Formula & Symmetry & Case & Theory & Remark & Result \\
\hline
In3Au2Pd & R3m & +0.5% equibiaxial strain in (0001) & PBE & doubtful & strain energy per atom 0.253 meV per atom \\
CoRuV2Si2 & R-3m & -0.5% equibiaxial strain in (0001) & SevenNet-0 (machine-learned potential) & - & strain energy per atom 0.446 meV per atom; mean in-plane stress σ_∥ (positive = tensile) -0.911 GPa \\
Sn6GeSi9 & R3m & -1% uniaxial deformation along [11-20] & PBEsol & - & strain energy per atom 0.357 meV per atom; longitudinal stress in uniaxial tension (+) or compression (−) -0.512 GPa \\
AlIn2As3 & Pm & +2.4% uniaxial deformation along [100] & MACE-MPA-0 (machine-learned potential) & - & strain energy per atom 3.211 meV per atom; longitudinal stress in uniaxial tension (+) or compression (−) 1.585 GPa \\
Al2GaInO6 & Cm & +1.5% equibiaxial strain in (100) & PBEsol & - & strain energy per atom 3.826 meV per atom; mean in-plane stress σ_∥ (positive = tensile) 3.883 GPa \\
WZrTe8 & P422 & under biaxial strain of +3.6% in the (001) plane, other dimensions fixed & PET-MAD-S 1.6 (machine-learned potential) & - & strain energy per atom 17.80 meV per atom; mean in-plane stress σ_∥ (positive = tensile) 2.088 GPa \\
Al4GaAs5 & R3m & -1.2% uniaxial deformation along [0001] & LDA & - & strain energy per atom 1.349 meV per atom; longitudinal stress in uniaxial tension (+) or compression (−) -1.615 GPa \\
Ti3ZrSi8 & Amm2 & +0.75% uniaxial deformation along [100] & PET-MAD-S 1.6 (machine-learned potential) & - & strain energy per atom 0.557 meV per atom; longitudinal stress in uniaxial tension (+) or compression (−) 1.619 GPa \\
PtRu & P4/mmm & -1.6% equibiaxial strain in (001) & LDA & doubtful & strain energy per atom 11.00 meV per atom \\
CsCl-type AlIr & - & ε = -3% along [111], all other strain components zero & MACE-MPA-0 (machine-learned potential) & - & strain energy per atom 19.26 meV per atom; longitudinal stress in uniaxial tension (+) or compression (−) -16.05 GPa \\
Ag5As & R32 & +1.6% biaxial strain in the (0001) plane & r²SCAN & doubtful: it includes the strain energy of another functional's geometry & strain energy per atom -3.184 meV per atom \\
BiYSbO4Br & I4/mmm & -0.75% equibiaxial strain in (001) & PBEsol & - & strain energy per atom 1.443 meV per atom; mean in-plane stress σ_∥ (positive = tensile) -1.911 GPa \\
Be & P6_3/mmc & -0.8% equibiaxial strain in (0001) & PET-MAD-S 1.6 (machine-learned potential) & - & strain energy per atom 1.047 meV per atom; mean in-plane stress σ_∥ (positive = tensile) -2.648 GPa \\
MnCdSe2 & R-3m & +2.4% equibiaxial strain in (0001) & MACE-MPA-0 (machine-learned potential) & - & strain energy per atom 7.606 meV per atom; mean in-plane stress σ_∥ (positive = tensile) 2.262 GPa \\
tetragonal NbKO3 & - & -2.25% uniaxial deformation along [110] & r²SCAN+D3(BJ)-ATM & - & strain energy per atom 5.487 meV per atom; longitudinal stress in uniaxial tension (+) or compression (−) -6.030 GPa \\
C14 Laves phase NbFe2 & P63/mmc & -3% biaxial strain in the (0001) plane & MEAM (force field) & - & strain energy per atom 21.78 meV per atom; mean in-plane stress σ_∥ (positive = tensile) -9.032 GPa \\
Zr2GeSiO8 & I-4 & under biaxial strain of +3% in the (110) plane, other dimensions fixed & rigid-ion Morse (force field) & - & strain energy per atom 29.48 meV per atom; mean in-plane stress σ_∥ (positive = tensile) 13.88 GPa \\
Ni2CoRuSi8 & P2/m & under biaxial strain of -3% in the (001) plane, other dimensions fixed & LDA & doubtful & strain energy per atom 33.61 meV per atom \\
MgTiCo6C2 & P4/mmm & +2% uniaxial strain along [100], other dimensions held & PBEsol & doubtful & strain energy per atom 5.557 meV per atom \\
Ge3Hf3N8 & P-6 & +2% biaxial strain in the (0001) plane & PBEsol & - & strain energy per atom 9.276 meV per atom; mean in-plane stress σ_∥ (positive = tensile) 5.279 GPa \\
LaRbS2 & R-3m & +1% equibiaxial strain in (0001) & PET-OMat-S (machine-learned potential) & - & strain energy per atom 1.556 meV per atom; mean in-plane stress σ_∥ (positive = tensile) 0.796 GPa \\
SnAl4O8 & C2/m & +1.5% equibiaxial strain in (001) & SevenNet-0 (machine-learned potential) & - & strain energy per atom 4.888 meV per atom; mean in-plane stress σ_∥ (positive = tensile) 4.745 GPa \\
Pt2ThGe2 & P4/nmm & +1% equibiaxial strain in (001) & r²SCAN+D3(BJ) & doubtful & strain energy per atom 2.051 meV per atom \\
GaLiS2 & P-3m1 & -1.5% equibiaxial strain in (0001) & PET-OMAD-S+D3(BJ) (machine-learned potential) & - & strain energy per atom 4.568 meV per atom; mean in-plane stress σ_∥ (positive = tensile) -3.277 GPa \\